With r2SCAN with half a core hole, we obtain for an O atom (neighbours Ga at 1.95 Å (which has 4 O), Ga at 2.00 Å (4 O), In at 2.07 Å (4 O), Zn at 2.11 Å (5 O); 2.44 Å from the defect) at an O vacancy (charge +2; the missing O was bonded to 2 In, 1 Ga and 1 Zn; nearest metals Zn at 2.0 Å, In at 2.4 Å, Ga at 2.6 Å, In at 2.8 Å and Zn at 3.2 Å) in a-InGaZnO4 obtained at a quenching rate of 3 K ps⁻¹ (remark: such values missed their lab check; a learned potential made the glass) an oxygen K-edge absorption threshold shift ΔE relative to the same atom in the absence of the defect of 0.50 eV and an O K-edge XAS spectral centroid relative to that of the same atom in the absence of the defect of 0.01 eV.
Calculations on an O atom (neighbours Ga at 1.88 Å (which has 4 O), Zn at 2.07 Å (4 O), In at 2.10 Å (4 O), Zn at 2.49 Å (5 O); 2.48 Å from the defect) at an O vacancy (charge +2; the missing O was bonded to 1 In, 1 Ga and 2 Zn; nearest metals In at 2.2 Å, Zn at 2.3 Å, Ga at 2.5 Å, Zn at 2.6 Å and In at 3.6 Å) in amorphous InGaZnO_x (In/Ga/Zn molar ratio 3/2/1) with LAK with a full core hole on r2SCAN geometries (remark: such values missed their lab check; a learned potential made the glass; includes a lasting rearrangement of the glass) yield an oxygen K-edge absorption threshold shift ΔE relative to the same atom in the absence of the defect of -0.04 eV and an O K-edge XAS spectral centroid relative to that of the same atom in the absence of the defect of -0.40 eV.